{"compound": "La2TeO6", "space_group": "P2/c", "method": "r2SCAN meta-GGA", "mean atomic volume [Å^3/atom]": 15}
{"compound": "ZrBi₂(101)", "space_group": "I4/mcm", "method": "r2SCAN meta-GGA", "surface energy σ [J/m²]": 0.8}
{"compound": "NiMnO3", "space_group": "C2/m", "method": "r2SCAN+U", "crystal density [g/cc]": 5.19, "energy relative to competing phases [meV atom⁻¹]": 80}
{"compound": "Ag₂TiTeO₆", "space_group": "R3", "method": "r2SCAN meta-GGA", "magnetic moment [μB/atom]": 0.0}
{"compound": "KCa₁₃Sb₇", "space_group": "P4/nmm", "method": "r2SCAN+rVV10", "rigidity modulus [GPa]": 25, "modulus of elasticity in tension [GPa]": 60}
{"compound": "BaSc8As4Se6", "space_group": "P21/m", "method": "r2SCAN meta-GGA", "magnetic moment [μB/atom]": 0.0}
{"compound": "Pa₂GeO₆", "space_group": "P-1", "method": "r2SCAN+rVV10", "formation energy from the elements [eV atom⁻¹]": -3.2}
{"compound": "IrPt3Si2", "space_group": "P-62m", "method": "r2SCAN meta-GGA", "formation energy from the elements [eV atom⁻¹]": -0.6}
{"compound": "Hf3TaWSi3N", "space_group": "P-6c2", "system": "(21-31) surface", "method": "r2SCAN meta-GGA", "surface energy σ [J/m²]": 2.5}
{"compound": "AgTa₃Se₆", "space_group": "Cmc2₁", "method": "r2SCAN meta-GGA", "formation energy from the elements [eV atom⁻¹]": -0.8}
{"compound": "YHf₂Re₆(110)", "space_group": "I4₁/amd", "method": "r2SCAN meta-GGA", "work function φ [eV]": 4.0}
{"compound": "Ni2PtS", "space_group": "I4/mmm", "method": "r2SCAN meta-GGA", "remark": "the magnetic order is undecided", "magnetic moment [μB/atom]": 0.0}
{"compound": "ZnIn₂SnSb₄", "space_group": "I-42m", "method": "r2SCAN+rVV10", "magnetic moment [μB/atom]": 0.0}
{"compound": "Ba2GaNbO6", "space_group": "P63/mmc", "system": "(11-23) surface", "method": "r2SCAN meta-GGA", "surface energy σ [J/m²]": 1.2}
{"compound": "Sc2TeO6", "space_group": "P321", "method": "r2SCAN meta-GGA", "crystal density [g/cc]": 4.88, "energy relative to competing phases [meV atom⁻¹]": -77, "atomisation energy per atom [eV atom⁻¹]": 5.74}
{"compound": "Mg2SnO4", "space_group": "P4122", "method": "HSE06 hybrid DFT", "mean atomic volume [Å^3/atom]": 11}
{"compound": "SrRh₂O₄(100)", "space_group": "Pnma", "method": "r2SCAN meta-GGA", "remark": "may be polar", "surface energy σ [J/m²]": 1.6}
{"compound": "RbK2Tl2In2I7", "space_group": "I4/mmm", "method": "r2SCAN meta-GGA", "rigidity modulus [GPa]": 6, "modulus of elasticity in tension [GPa]": 15}
{"compound": "Ti₁₆Ru₁₅Cu", "space_group": "Fm-3m", "method": "r2SCAN meta-GGA", "formation energy from the elements [eV atom⁻¹]": -0.8}
{"compound": "Lu2CdSe4", "space_group": "Pnma", "system": "neutral Se vacancy", "method": "r2SCAN+rVV10", "change in total cell magnetization due to one vacancy [μB]": 0.00}
{"compound": "Ta₁₇Se₃S₄", "space_group": "C2/m", "method": "r2SCAN meta-GGA", "weighted surface energy γ̄ (Wulff shape) [J/m²]": 0.27, "surface area fraction of the dominant form on the equilibrium crystal shape [%]": 89, "flatness of the equilibrium crystal habit": 14.40, "crystal elongation from the Wulff construction": 1.17, "degree of sphericity of the equilibrium crystal habit": 0.34}
{"compound": "Lu15Co19Ni14", "space_group": "R3m", "method": "r2SCAN meta-GGA", "largest local moment [μB]": 1.77, "Js [T]": 0.41, "abs((N_↑ − N_↓)/(N_↑ + N_↓)) at EF [%]": 47, "energy by which FM order is favored over the best competing order [meV per magnetic atom]": 18}
{"compound": "Te₆S₃O₂₀", "space_group": "Pm", "method": "r2SCAN+D4", "bulk modulus K [GPa]": 32}
{"compound": "Mo₃NiPt₂(123)", "space_group": "Pmmn", "system": "spin polarization neglected", "method": "r2SCAN meta-GGA", "work function φ [eV]": 4.8}